DFT results

| formula | case | theory | remark | initial-state Si 2p binding-energy shift from the perfect crystal (mean over 6 atoms 2.4 Å from the defect's centre) [eV] | initial-state Si 2p binding-energy shift from the perfect crystal (one atom 2.9 Å from the defect's centre) [eV] | initial-state Si 2p binding-energy shift from the perfect crystal (mean over 3 atoms 3.2 Å from the defect's centre) [eV] | initial-state Si 2p binding-energy shift from the perfect crystal (mean over 2 atoms 3.9 Å from the defect's centre) [eV] | initial-state Si 2p binding-energy shift from the perfect crystal (one atom 4.0 Å from the defect's centre, the lower in value of 2 sorts there) [eV] | initial-state Si 2p binding-energy shift from the perfect crystal (one atom 4.0 Å from the defect's centre, the higher in value of 2 sorts there) [eV] |
|---|---|---|---|---|---|---|---|---|---|
| c-Si | iridium in an interstitial position (Ir$_\text{i}$), charge state -1 | DFT (r2SCAN) | such values missed their lab check; one k-point can split like atoms by about 0.3 eV; the frozen core may make Si's shifts 10 to 20% too large | -0.32 | -0.17 | -0.32 | -0.33 | -0.33 | -0.26 |